Q: What does PBEsol give for Sn_{In} in Mg7In (space group #225) (1 in 8)?
A: The N(E) within ~0.4 eV of E_F is 0.417 states/eV per atom.

Task: estimate the r2SCAN result for LiCu3MnSe4 (space group P-43m) (remark: doubtful: the k-mesh, or the interpolation on it, may be too coarse).
Answer: N(E) within ~0.4 eV of E_F 0.496 states/eV per atom

Q: What does optB86b-vdW give for FeRu2Sn3 (space group #74)?
A: The N(E) within ~0.4 eV of E_F is 0.662 states/eV per atom, the spin polarisation of the electronic states near the Fermi level is -32.61 % and the maximum site-projected spin moment is 2.503 μ_B.

Q: What does LAK give for Pt_{In} in Pd3In (space group #221) (12.5% Pt)?
A: The N(E) within ~0.4 eV of E_F is 0.724 states/eV per atom.

Q: What does r2SCAN give for infinite-layer PrNiO2?
A: The N(E) within ~0.4 eV of E_F is 0.624 states/eV per atom, the spin polarisation of the electronic states near the Fermi level is 91.31 % and the maximum site-projected spin moment is 1.911 μ_B.

Q: What does WC give for Zr_{W} (site 1 of 3) in TaNbW4Mo2 (space group #115) (25% Zr)?
A: The N(E) within ~0.4 eV of E_F is 0.747 states/eV per atom.

Task: estimate the PBEsol result for As_{Sb} in B2 USb (1 in 16).
Answer: N(E) within ~0.4 eV of E_F 2.465 states/eV per atom, spin polarisation of the electronic states near the Fermi level 77.24 %, total magnetic moment per cell 44.7 μ_B and maximum site-projected spin moment 2.337 μ_B

Task: estimate the HSE06 result for Pd3Au2Al (space group Cmmm).
Answer: N(E) within ~0.4 eV of E_F 0.222 states/eV per atom

Q: What does MS-PBEl give for PtPd3Bi8 (space group #148)?
A: The N(E) within ~0.4 eV of E_F is 0.453 states/eV per atom.

Task: estimate the PBEsol result for neutral N_{i} in MnIr3 (space group #139) (32-atom cell).
Answer: N(E) within ~0.4 eV of E_F 0.916 states/eV per atom, spin polarisation of the electronic states near the Fermi level -1.72 %, total magnetic moment per cell 0.718 μ_B and maximum site-projected spin moment 2.286 μ_B

Task: estimate the OFR2 result for neutral H_{i} in BiRu3O6 (space group #146) (30-atom cell).
Answer: N(E) within ~0.4 eV of E_F 0.586 states/eV per atom

Task: estimate the HSE06 result for Hf2Ta2C3N (space group #47).
Answer: N(E) within ~0.4 eV of E_F 0.184 states/eV per atom

Q: What does r2SCAN give for Ag4GeSb3 (space group Pm-3m)?
A: The N(E) within ~0.4 eV of E_F is 0.476 states/eV per atom.

Task: estimate the r2SCAN result for Li2RuSnO6 (space group #34).
Answer: N(E) within ~0.4 eV of E_F 0.217 states/eV per atom, spin polarisation of the electronic states near the Fermi level 94.41 % and maximum site-projected spin moment 1.173 μ_B

Task: estimate the r2SCAN result for a neutral Zr vacancy in ZrZnGa2 (space group P4/mmm) (32-atom cell).
Answer: N(E) within ~0.4 eV of E_F 0.290 states/eV per atom

Q: What does r2SCAN+D3(BJ) give for substitutional vanadium on the zirconium site (site 1 of 2) in Zr2InAl (space group #119) (1 in 18)?
A: The N(E) within ~0.4 eV of E_F is 0.564 states/eV per atom.

Task: estimate the HSE06 result for Se_{S} in Nb3S (space group #5) (1 in 8).
Answer: N(E) within ~0.4 eV of E_F 0.431 states/eV per atom

Q: What does HSE06 give for Mn_{Sc} in NiAs-type ScTe (1 in 18)?
A: The N(E) within ~0.4 eV of E_F is 0.511 states/eV per atom, the spin polarisation of the electronic states near the Fermi level is -2.47 % and the maximum site-projected spin moment is 4.506 μ_B.

Task: estimate the optPBE-vdW result for a neutral Zn vacancy in Pd3CuZn (space group Cmcm) (30-atom cell).
Answer: N(E) within ~0.4 eV of E_F 0.706 states/eV per atom

Task: estimate the MS1 result for Ga_{Al} (5-fold site) in BaAuAl6 (space group #123) (1 in 24).
Answer: N(E) within ~0.4 eV of E_F 0.248 states/eV per atom

Q: What does HISS give for Ti_{V} (site 2 of 2) in V3Mo8 (space group #12) (1 in 9)?
A: The N(E) within ~0.4 eV of E_F is 0.430 states/eV per atom.

Task: estimate the PBEsol result for Y2Pd5PtSi (space group #8).
Answer: N(E) within ~0.4 eV of E_F 0.331 states/eV per atom

Q: What does PBEsol give for Li_{Mo} in TaMoN (space group #129) (12.5% Li)?
A: The N(E) within ~0.4 eV of E_F is 0.359 states/eV per atom.

Q: What does r2SCAN give for Sb_{Al} (site 1 of 2) in D022 TaAl3 (1 in 27)?
A: The N(E) within ~0.4 eV of E_F is 0.239 states/eV per atom.